With hybrid DFT (HSE06), we obtain for As incorporated on the Si sublattice (site 3 of 4) in ordered Sn₀.₁₂₅Ge₀.₆₂₅Si₀.₂₅ [P3m1] (As doping level: 6.25%) a DOS near EF (about ±0.4 eV) of 0.090 states/eV per atom. With hybrid DFT (HSE06), we obtain for YZn₂Al₂ [I4/mmm] a second-order elastic constant C33 of 138.8 GPa, a second-order elastic constant C44 of 63.27 GPa and a Poisson's ratio νH in the Hill approximation of 0.226. With DFT (PBEsol), we obtain for Sn₂SiSe₄ [Cm] an enthalpy of formation of -0.36 eV per atom. Calculations on an ordered Mg₀.₂Cd₀.₈S(112̄0) slab [R3m] (4.1-Å-thick slab) with EV93 yield a VBM depth below vacuum of 5.76 eV. With AM05, we obtain for TiWCu [P4/nmm] a DOS near EF (about ±0.4 eV) of 0.542 states/eV per atom. With BEEF-vdW, we obtain for Zr₂N₂Te [P3̄m1] a DOS near EF (about ±0.4 eV) of 0.123 states/eV per atom. Calculations on GaAl₂N₂P [P3m1] with DFT (LDA) yield a DOS near EF (about ±0.4 eV) of 0.063 states/eV per atom. Calculations on Hf2Nb16C15 [P1] (close pair) with PET-OMAD-S (machine-learned potential) yield an E_int of the pair (< 0 for attraction) of 0.071 eV.